| Compound | Symmetry | System | Method | Remark | Result |
|---|---|---|---|---|---|
| MnAl | P4/mmm | Hg substituting for Al, 1 in 16 | r2SCAN | - | DOS near E$_F$ (about ±0.4 eV) 0.515 states/eV per atom; DOS spin polarization near E$_F$ -41.92 %; net spin magnetization integrated over the cell 42.1 μ_B; largest atomic spin magnetic moment 2.799 μ_B |
| RuZnSn$_4$ | I4/mcm | neutral Zn-on-Sn antisite defect, supercell size: 24 atoms | r2SCAN+D3(BJ) | doubtful | DOS near E$_F$ (about ±0.4 eV) 0.203 states/eV per atom |
| HfTaSn$_2$S$_8$ | C2/m | - | LDA | - | DOS near E$_F$ (about ±0.4 eV) 0.227 states/eV per atom |
| CaPt4Al6 | P-6m2 | In substituting for Al (5-fold site), 1 in 18 | r2SCAN+SOC | - | DOS near E$_F$ (about ±0.4 eV) 0.343 states/eV per atom |
| NbRh | Pmma | Cd dopant on a Rh site (site 1 of 2), 1 of 12 replaced | r2SCAN+rVV10 | - | DOS near E$_F$ (about ±0.4 eV) 0.817 states/eV per atom |
| delafossite PdCoO$_2$ | - | Ru dopant on a Co site, 1 of 7 replaced | PBEsol | - | DOS near E$_F$ (about ±0.4 eV) 0.484 states/eV per atom; DOS spin polarization near E$_F$ -9.58 %; net spin magnetization integrated over the cell 0.528 μ_B; largest atomic spin magnetic moment 0.543 μ_B |
| Ta$_3$CrAl$_2$C$_2$ | P3m1 | neutral missing Ta atom (site 2 of 3), supercell size: 32 atoms | r2SCAN | - | DOS near E$_F$ (about ±0.4 eV) 0.423 states/eV per atom |
| Sr$_2$AgCu$_3$As$_4$ | P-4m2 | - | v2-sregTM | - | DOS near E$_F$ (about ±0.4 eV) 0.339 states/eV per atom |
| Nb$_{10}$AgAu | C2/m | - | vdW-DF2 | - | DOS near E$_F$ (about ±0.4 eV) 0.966 states/eV per atom |
| Y$_2$Ni$_4$CuP$_3$ | P-4m2 | neutral missing P atom (5-fold site), supercell size: 40 atoms | HSE06 | - | DOS near E$_F$ (about ±0.4 eV) 0.314 states/eV per atom |
| ThRh$_4$B$_4$ | P4$_2$/nmc | Gd dopant on a Th site, 1 of 4 replaced | HSE06 | - | DOS near E$_F$ (about ±0.4 eV) 0.308 states/eV per atom; DOS spin polarization near E$_F$ -0.34 %; net spin magnetization integrated over the cell 7.074 μ_B; largest atomic spin magnetic moment 7.068 μ_B |
| TiTaNb$_2$N$_4$ | P4mm | neutral Nb-on-Ti antisite defect, supercell size: 32 atoms | LDA | - | DOS near E$_F$ (about ±0.4 eV) 0.434 states/eV per atom |